First-principles data

SnReS4 (P2/m), at 2 GPa by r2SCAN+rVV10 (remark: doubtful: the average over energy may be far from the value at the Fermi level itself, and can even change the other way) → mean density of states in a window of roughly ±0.2 eV centred on E_F 0.602 states/eV per atom
Al2 Ca1 O6 Ti1 (#121) by RPBE → cell volume per atom 10.1 Å³/atom